DFT results

formula; case; functional; remark; result
amorphous TiO2 surface with an OH density of 4.1 nm⁻²; "reaction O-H* + Hf(NMe2)4 → O-Hf(NMe2)3* + HNMe2 (Hf(NMe2)4 = tetrakis(dimethylamido)hafnium) at a full inhibitor layer of aniline (bound by aniline + OH* → C6H6N* + H2O; 2.7 per nm²), less one molecule per cell,, 1.46 nm² cell, gas at 10 Pa"; transition-state theory on rev-vdW-DF2//r²SCAN+rVV10; "not checked against measurements; from a constrained structure, not a true saddle; one patch of a glass that a learned potential made; with estimated vibrations"; "k_B T² d ln k/dT for the reaction from the adsorbed state at 250 °C 0.64 eV; base-10 logarithm of the unimolecular rate constant from the adsorbed state in s⁻¹ at 250 °C 7.0; log10 of the reverse rate constant in s⁻¹ at 250 °C 0.3; log10 of the fraction of impinging molecules that react at 250 °C 0.0"
methylated amorphous SiO2 (a model of SiOCH), with 2.8 Si-CH3 and 1.4 OH per nm²; methoxo(methyl)bis(methylcyclopentadienyl)hafnium adsorbed, 1.45 nm² cell; transition-state theory on ωB97M-V//r²SCAN+rVV10; "not checked against measurements; one patch of a glass that a learned potential made; the slab may have a lower form"; "Arrhenius activation energy E_a,des for desorption of the intact molecule, T = 250 °C 1.06 eV; log10 of the molecular desorption rate constant in s⁻¹ at 150 °C 7.8; log10 of the molecular desorption rate constant in s⁻¹ at 250 °C 10.2; log10 of the molecular desorption rate constant in s⁻¹ at 350 °C 11.8; log10 of the molecular desorption rate constant in s⁻¹ at 450 °C 13.0"
cyclo[C(CH2CH3)(SiH3)CHCHCHCH]* → cyclo[C(CH2CH3)(SiH2)CHCHCHCH]* + H* on Ni/Si-terminated NiSi(111); -; RPBE//rev-vdW-DF2; not checked against measurements; Δ_rE for separately adsorbed species -0.84 eV
reaction Si(CH3)2(N(CH3)2)* → N(CH3)2* + Si(CH3)2* on W(110); -; harmonic transition-state theory on rev-vdW-DF2; this method missed its lab check on barriers; "base-10 logarithm of the forward reaction rate constant in s⁻¹ at 200 °C 7.0; base-10 logarithm of the forward reaction rate constant in s⁻¹ at 300 °C 8.2; base-10 logarithm of the forward reaction rate constant in s⁻¹ at 400 °C 9.0; log₁₀(k_−1/s⁻¹), reverse step, per site with θ = 1 for each reacting adsorbate, T = 300 °C 5.5"
fluorite-type CoSi2; diffusion of the Ru_Co-V_Co complex, path: the lowest for long-range travel; r²SCAN; not checked against measurements; migration energy 2.40 eV
clean molybdenum (110) surface; ordered monolayer of the phosphonic acid C8H19O3P (R-PO(OH)2 → RPO3* + H2, R = octyl), 3.58 molecules per nm², 1 per cell; BEEF-vdW on rev-vdW-DF2 geometries; "this kind of calculation missed its lab check; such changes were mostly too negative"; work function change upon coating -1.65 eV
a Ge dangling bond (backed by two Si and one Ge) near the interface of SiO2 on relaxed Si0.5Ge0.5(001); 0.9 Å into the Si0.5Ge0.5 from interface 1, total charge 0, reaction: Ge• + H2 → Ge-H + H; RPBE; "one path at one site in one model; the released atom ends up bonded, not free; the same calculation in HSE06 missed its lab check"; "E_IS − E(DB⁰) − E(H2, gas) 0.20 eV; energy at the top of the minimum-energy path relative to the unreacted neutral dangling bond and isolated H2 1.79 eV; formation energy of the final state from the neutral dangling bond and gas-phase H2 0.58 eV; ΔE_rxn (separated reactants → separated products) 1.50 eV"
tBuCOOH adsorbed on Co(0001), with a full layer of H in fcc hollows; coverage 1.19 per nm², intact; r²SCAN+rVV10; -; "surface preparation energy (distortion to the adsorption geometry) 0.01 eV; adsorbate deformation energy 0.01 eV; adsorbate-slab interaction energy, excluding deformation energies -0.51 eV; non-local van der Waals contribution to the adsorption energy -0.38 eV"
amorphous phase of In-Ga-Zn-O with 2:2:1 cation stoichiometry; "O atom (bonded to 2 In and 1 Ga; 3.85 Å from the defect) at interstitial H (charge +1; as a hydroxyl; nearest metals Ga at 2.3 Å, Ga at 2.5 Å, Zn at 2.6 Å, In at 2.7 Å and Zn at 3.2 Å)"; HSE06 on r²SCAN geometries; "such values missed their lab check; a learned potential made the glass"; ¹⁷O NMR quadrupolar coupling parameter C_Q 3.84 MHz
clean (001)-oriented C54 TiSi2 surface; C atom (bonded to H and 2 O, and to Si of the surface) of intact adsorbed HCOOH, coverage 0.64 per nm²; RPBE ΔSCF on r²SCAN+rVV10 geometries; "its lab check passed, but had no case like this; the thin slab distorts; the surface is metastable, as it has a lower form"; C 1s core-level binding energy (CLBE, Fermi-level reference, aligned to one measured peak) 287.06 eV
m-Hf0.5Zr0.5O2 (space group P21/c) with substitutional Gd at 12.5% and Ce at 6.25% of cation sites plus charge-compensating vacancies at 3.12% of O sites; stress-free, one quasi-random Hf13Zr13Gd4Ce2O62 cell; r²SCAN; "not checked against measurements; 4f levels left out"; calculated band gap (counting any defect levels) 1.96 eV
a-InGaZnO4 (low density, 4.75 g/cc); In atom (bonded to 5 O at 2.03 to 2.40 Å), defect-free, quenched sample 1; r²SCAN with semicore states; "such values missed their lab check, which had only other elements; a learned potential made the glass"; ¹¹⁵In NMR quadrupolar coupling parameter C_Q 343 MHz
pristine Cu(111); "reaction Zr(NMe2)4 → C8H23N4Zr* + H* (by C-H scission; Zr(NMe2)4 = tetrakis(dimethylamido)zirconium) at a full inhibitor layer of butanethiol (bound by BuSH → C4H9S* + ½ H2; 6.1 per nm²), 1.48 nm² cell, gas at 10 Pa"; transition-state theory on optB88-vdW//r²SCAN+rVV10; "not checked against measurements; a surface atom is drawn up, over an unknown barrier; from a constrained structure, not a true saddle; the final products' energy is unknown; with estimated vibrations"; "log10 of the net turnover frequency in s⁻¹ at 150 °C, neglecting competing reactions -31.3; log10 of the net turnover frequency in s⁻¹ at 250 °C, neglecting competing reactions -26.2; log10 of the net turnover frequency in s⁻¹ at 350 °C, neglecting competing reactions -22.7"
one Mo adatom on the Ir(111) surface biaxially compressed by 3%; -; r²SCAN+rVV10; this method missed its lab check on metal adatoms; E_ad, free-atom reference (negative for exothermic adsorption) -4.353 eV
hcp Ru asymmetric 64° GB (8 -9 1 12)/(3 2 -5 -18) with interstitial C; site ranked 21 of 106 from the most stable by a learned potential, 0.8 solute atoms per nm²; LAK + Landauer transport; the same calculation in r2SCAN missed its lab check on pure metals' clean boundaries; "impurity-induced excess boundary resistance (resistance × area) -0.002 fΩ m²; specific resistance (resistance × area) 0.697 fΩ m²; R̄ (incident from (8 -9 1 12) grain) 53.7 %; R̄ (incident from (3 2 -5 -18) grain) 55.7 %; G/A (Landauer) 0.7849 ×10¹⁵ S/m²"
clean m-HfO2(-111); O atom (bonded to N, and to Hf of the surface) of intact adsorbed N2O, coverage 0.76 per nm²; r²SCAN ΔSCF on r²SCAN+rVV10 geometries; not checked against measurements; initial-state term of ΔE_B(O 1s) relative to O attached to N in N2O gas 1.00 eV